DFT results

r²SCAN predicts that AgSr2 in C2/m has a phonon-limited resistivity at 300 K along the best direction in r2SCAN, with any correction for spin-orbit coupling of 18.70 μΩ cm.
r²SCAN gives MgCa2Sr in P4mm a phonon-limited resistivity at 300 K along the best direction in r2SCAN, with any correction for spin-orbit coupling of 14.55 μΩ cm.
r²SCAN gives Ni2La3Si2N3 in I4/mmm a phonon-limited resistivity at 300 K along the best direction in r2SCAN, with any correction for spin-orbit coupling of 19.66 μΩ cm.
r²SCAN predicts that Pd2Ca2Ge in Fdd2 has a phonon-limited resistivity at 300 K along the best direction in r2SCAN, with any correction for spin-orbit coupling of 49.68 μΩ cm.
r²SCAN gives Zn3Sr4Ge in C2/m (spin-orbit: if heavy) a phonon-limited resistivity at 300 K along the best direction in r2SCAN, with any correction for spin-orbit coupling of 36.25 μΩ cm, a ratio of the highest to the lowest resistivity by direction in r2SCAN, with any correction for spin-orbit coupling of 4.00, a phonon-limited resistivity at 77 K by Ziman's formula in r2SCAN, with any correction for spin-orbit coupling of 12.56 μΩ cm, a rise of the phonon-limited resistivity with temperature at 300 K in r2SCAN, with any correction for spin-orbit coupling of 0.344 % per K, a Drude lifetime of the electrons at 300 K in r2SCAN, with any correction for spin-orbit coupling of 13.8 fs and a plasma energy in r2SCAN, with any correction for spin-orbit coupling of 2.42 eV.
r²SCAN predicts that GaCdLa in C2/m has a phonon-limited resistivity at 300 K along the best direction in r2SCAN, with any correction for spin-orbit coupling of 63.53 μΩ cm.
r²SCAN gives ZrCaAs2 in R-3m a phonon-limited resistivity at 300 K along the best direction in r2SCAN, with any correction for spin-orbit coupling of 44.80 μΩ cm.
r²SCAN predicts that Al3Ca2Ge in R-3m has a phonon-limited resistivity at 300 K along the best direction in r2SCAN, with any correction for spin-orbit coupling of 18.07 μΩ cm.